First-principles data

Calculations on SrPtO3 (space group P6322) with DFT (PBEsol) (remark: without LO-TO splitting) yield a top zone-centre optical mode of 624 cm^-1.